DFT results

Fe4Rh3Pd (P4/mmm) | r2SCAN meta-GGA | atomic volume 13.5 Å^3/atom
Y2Fe14Co3 (R-3m), (01-12) surface | r2SCAN meta-GGA | surface energy 2.21 J m-2
Sc2Ir2B (C2/m) | r2SCAN meta-GGA | formation energy -0.90 eV atom⁻¹
V3O4 (Fd-3m) | r2SCAN meta-GGA (remark: the magnetic order is undecided) | maximum atomic magnetic moment μ_max 1.74 μB | net magnetization 0.00 T
HfZn3 (Imma), (112) surface | r2SCAN meta-GGA (remark: perhaps lowered by a distortion) | surface energy 1.69 J m-2
ordered KGa0.5Al0.5S2 (I-4) | the RPA on formation and cohesion (on r²SCAN's orbitals) | formation energy from exact exchange plus RPA correlation (EXX+RPA) -1.37 eV atom⁻¹
YMn3C (Pm-3m) | r2SCAN meta-GGA | mass per unit volume 6.05 g cm⁻³ | E_coh 4.24 eV atom⁻¹ | density of states at the Fermi level 0.727 per eV per atom
SiB10P10 (I41md) | DFT (PBEsol) | mass per unit volume 2.97 g cm⁻³ | ΔE vs. competing phases 27 meV/atom
Hf3WN6 (P1) | r2SCAN meta-GGA | formation energy -1.47 eV atom⁻¹
Ni3GaAl (C2/m) | the RPA on formation and cohesion (on r²SCAN's orbitals) | formation energy from exact exchange plus RPA correlation (EXX+RPA) -0.46 eV atom⁻¹ | cohesive energy E_coh from ACFDT-RPA 4.20 eV atom⁻¹
CuZnV2O6 (C2/m) | r²SCAN+U | formation energy -1.77 eV atom⁻¹
TaReB (Pmma) | r2SCAN meta-GGA | atomic volume 12.5 Å^3/atom
CuMgO2 (P4/mmm) | r²SCAN+U | net magnetic moment μ 0.00 Bohr magnetons per atom
Ti3Te2 (I4/mmm) | r²SCAN+rVV10 | maximum atomic magnetic moment μ_max 0.94 μB | net magnetization 0.00 T | absolute spin polarisation at the Fermi level 0.00 % | lowest energy among non-FM spin configurations, referenced to FM -46 meV per magnetic atom
Mn4BeAlB4 (Pmma), double counting: fixed, bands: pbesol, kelvin: 600 | PBEsol+DMFT at 600 K with a fixed double counting, paramagnetic | computed paramagnetic-phase band gap from dynamical mean-field theory 0.0 eV | DMFT mass enhancement 1.89 | DMFT electronic specific heat coefficient per formula unit 37.5 mJ/(mol K²) | largest long-time local moment (z component, paramagnetic DMFT) 0.76 μB | largest DMFT instantaneous local moment m_inst along the spin quantisation axis 2.04 μB
Mg9V16O25 (C2/m) | r²SCAN+U | formation energy -2.45 eV atom⁻¹
τ-manganese aluminum(110) slab | r2SCAN meta-GGA | surface energy 1.79 J m-2
KSbTeSe (P21/m) | G0W0 with spin-orbit coupling | computed band gap 0.58 eV
TiMnB4 (Pbam), double counting: fixed, bands: r2scan, kelvin: 600 | r²SCAN+DMFT at 600 K with a fixed double counting, paramagnetic | computed paramagnetic-phase band gap from dynamical mean-field theory 0.0 eV | DMFT mass enhancement 1.40 | DMFT electronic specific heat coefficient per formula unit 6.7 mJ/(mol K²) | local magnetic moment at long times in dynamical mean-field theory 0.41 μB | largest DMFT instantaneous local moment m_inst along the spin quantisation axis 1.88 μB
Au2TaTe4 (I-42m) | r²SCAN+rVV10 | mass per unit volume 8.31 g cm⁻³ | E_coh 3.86 eV atom⁻¹ | density of states at the Fermi level 0.72 per eV per atom
MgFeGa (Pbcm) | r2SCAN meta-GGA | maximum atomic magnetic moment μ_max 2.56 μB | net magnetization 0.00 T | absolute spin polarisation at the Fermi level 0.00 % | lowest energy among non-FM spin configurations, referenced to FM -59.1 meV per magnetic atom
IrVO3 (Pm) | r²SCAN+U | formation energy -1.72 eV atom⁻¹
NaBiHg4Se3 (P-43m) | r²SCAN+rVV10 | mass per unit volume 7.84 g cm⁻³ | ΔE vs. competing phases 260 meV/atom | E_coh 1.82 eV atom⁻¹ | density of states at the Fermi level 0.02 per eV per atom
MnGe2 (I4/mcm), double counting: fixed, bands: pbesol, kelvin: 600 | PBEsol+DMFT at 600 K with a fixed double counting | smaller of the magnetic-ion shares of the valence and conduction band edge states in DMFT, taken as 0 when no gap exists or a wide band sets it 0.00 %